Simulation summary

TaCuAl [P4/nmm, No. 129]; PBEsol; elastic stiffness constant C33 248.8 GPa; elastic stiffness constant C44 52.03 GPa; polarization-averaged intraband plasma energy 4.589 eV; bare in-plane plasma frequency ωp,ab 5.163 eV; unscreened plasma frequency along c 3.138 eV; orientation-averaged ρλ product 11.71 10⁻¹⁶ Ω m²
YRu2SiP [I4mm, No. 107]; PBEsol; elastic stiffness constant C33 278.3 GPa; elastic stiffness constant C44 96.56 GPa; Poisson's ratio (Hill) 0.253; isotropic aggregate VP 6.561 km s⁻¹; isotropic aggregate VS 3.774 km s⁻¹; θD^el 498.3 K
NbPtSi [P4/nmm, No. 129]; PBEsol; elastic stiffness constant C33 413.9 GPa; elastic stiffness constant C44 89.39 GPa; polarization-averaged intraband plasma energy 4.137 eV; bare in-plane plasma frequency ωp,ab 3.546 eV; unscreened plasma frequency along c 5.118 eV; orientation-averaged ρλ product 15.09 10⁻¹⁶ Ω m²
Sc2In2AlN5 [R3m, No. 160]; PBEsol; elastic stiffness constant C33 402.6 GPa; elastic stiffness constant C44 99.90 GPa; Poisson's ratio (Hill) 0.260; isotropic aggregate VP 7.640 km s⁻¹; isotropic aggregate VS 4.351 km s⁻¹; θD^el 644.3 K
HfRhP [P-62m, No. 189]; PBEsol; elastic stiffness constant C33 327.8 GPa; elastic stiffness constant C44 107.8 GPa; Poisson's ratio (Hill) 0.308; isotropic aggregate VP 5.463 km s⁻¹; isotropic aggregate VS 2.878 km s⁻¹; θD^el 390.5 K
HfTiTaN3 [I4mm]; PBEsol; elastic stiffness constant C33 527.8 GPa; elastic stiffness constant C44 115.4 GPa; polarization-averaged intraband plasma energy 7.951 eV; bare in-plane plasma frequency ωp,ab 9.155 eV; unscreened plasma frequency along c 4.692 eV; orientation-averaged ρλ product 6.546 10⁻¹⁶ Ω m²
Y3AuAl3Si2 [P-62m, No. 189]; PBEsol; elastic stiffness constant C33 181.6 GPa; elastic stiffness constant C44 82.77 GPa; Poisson's ratio (Hill) 0.263; isotropic aggregate VP 5.403 km s⁻¹; isotropic aggregate VS 3.062 km s⁻¹; θD^el 377.9 K
Sc3Au2Zn [P4/mmm, No. 123]; PBEsol; elastic stiffness constant C33 123.5 GPa; elastic stiffness constant C44 59.46 GPa; Poisson's ratio (Hill) 0.328; isotropic aggregate VP 4.198 km s⁻¹; isotropic aggregate VS 2.124 km s⁻¹; θD^el 267.6 K
Hf4PtAg [P4/mmm, No. 123]; PBEsol; elastic stiffness constant C33 165.7 GPa; elastic stiffness constant C44 83.95 GPa; Poisson's ratio (Hill) 0.315; isotropic aggregate VP 3.916 km s⁻¹; isotropic aggregate VS 2.034 km s⁻¹; θD^el 252.1 K
NbBTe [R-3m, No. 166]; HSE06+D3(BJ); elastic stiffness constant C33 159.8 GPa; elastic stiffness constant C44 75.78 GPa; Poisson's ratio (Hill) 0.156
GeNb2GaSb2 [P-4m2]; PBEsol; elastic stiffness constant C33 268.2 GPa; elastic stiffness constant C44 108.2 GPa; Poisson's ratio (Hill) 0.208; isotropic aggregate VP 5.631 km s⁻¹; isotropic aggregate VS 3.419 km s⁻¹; θD^el 423.9 K
CsZnBiF6 [P312, No. 149]; HISS; elastic stiffness constant C33 25.66 GPa; elastic stiffness constant C44 8.87 GPa; Poisson's ratio (Hill) 0.379; isotropic aggregate VP 2.815 km s⁻¹; isotropic aggregate VS 1.244 km s⁻¹; θD^el 151.2 K
RaInO6I [P312, No. 149]; LDA; elastic stiffness constant C33 100.9 GPa; elastic stiffness constant C44 37.33 GPa; Poisson's ratio (Hill) 0.330; isotropic aggregate VP 4.601 km s⁻¹; isotropic aggregate VS 2.317 km s⁻¹; θD^el 305.8 K
Nb4Au [I4/m, No. 87]; PBEsol; elastic stiffness constant C33 246.6 GPa; elastic stiffness constant C44 64.53 GPa; Poisson's ratio (Hill) 0.357; isotropic aggregate VP 4.957 km s⁻¹; isotropic aggregate VS 2.340 km s⁻¹; θD^el 302.3 K
VPd7 [I4/mmm, No. 139]; PBEsol; elastic stiffness constant C33 278.7 GPa; elastic stiffness constant C44 108.7 GPa; Poisson's ratio (Hill) 0.332; isotropic aggregate VP 5.242 km s⁻¹; isotropic aggregate VS 2.628 km s⁻¹; θD^el 361.7 K
HfZrSnC [P-6m2, No. 187]; PBEsol; elastic stiffness constant C33 262.1 GPa; elastic stiffness constant C44 101.3 GPa; Poisson's ratio (Hill) 0.232; isotropic aggregate VP 5.294 km s⁻¹; isotropic aggregate VS 3.126 km s⁻¹; θD^el 398.9 K
GaBP2 [P-4m2, No. 115]; LDA; elastic stiffness constant C33 239.2 GPa; elastic stiffness constant C44 105.2 GPa; Poisson's ratio (Hill) 0.208; empirically estimated Vickers hardness 13.36 GPa; isotropic aggregate VP 7.854 km s⁻¹; isotropic aggregate VS 4.768 km s⁻¹
BaCd2O3 [P-3m1, No. 164]; PBEsol; elastic stiffness constant C33 162.1 GPa; elastic stiffness constant C44 38.90 GPa; Poisson's ratio (Hill) 0.368; isotropic aggregate VP 4.581 km s⁻¹; isotropic aggregate VS 2.093 km s⁻¹; θD^el 283.6 K
PtSe [P42/mmc, No. 131]; PBEsol; elastic stiffness constant C33 268.3 GPa; elastic stiffness constant C44 17.74 GPa; maximum zone-centre phonon frequency ω_max of the modelled cell 284.3 cm-1; Poisson's ratio (Hill) 0.410; isotropic aggregate VP 3.760 km s⁻¹; isotropic aggregate VS 1.470 km s⁻¹
Cs3RbN6Cl2 [P4, No. 75]; PBEsol; elastic stiffness constant C33 33.09 GPa; elastic stiffness constant C44 4.76 GPa; Poisson's ratio (Hill) 0.307; isotropic aggregate VP 2.773 km s⁻¹; isotropic aggregate VS 1.464 km s⁻¹; θD^el 167.7 K
BaAs [P-6m2, No. 187]; PBEsol; elastic stiffness constant C33 52.30 GPa; elastic stiffness constant C44 17.26 GPa; Poisson's ratio (Hill) 0.295; isotropic aggregate VP 3.381 km s⁻¹; isotropic aggregate VS 1.824 km s⁻¹; θD^el 185.2 K
Mo2Ni [I4/mcm]; PBEsol; elastic stiffness constant C33 404.6 GPa; elastic stiffness constant C44 118.0 GPa; Poisson's ratio (Hill) 0.335; isotropic aggregate VP 6.335 km s⁻¹; isotropic aggregate VS 3.156 km s⁻¹; θD^el 440.3 K
Rb3WO3F3 [R3, No. 146]; PBEsol; elastic stiffness constant C33 34.50 GPa; elastic stiffness constant C44 16.70 GPa; Poisson's ratio (Hill) 0.326; isotropic aggregate VP 3.215 km s⁻¹; isotropic aggregate VS 1.633 km s⁻¹; θD^el 204.6 K
In4GaPSb4 [R3m]; r2SCAN; elastic stiffness constant C33 95.83 GPa; elastic stiffness constant C44 22.63 GPa; Poisson's ratio (Hill) 0.277; empirically estimated Vickers hardness 3.824 GPa; isotropic aggregate VP 3.888 km s⁻¹; isotropic aggregate VS 2.158 km s⁻¹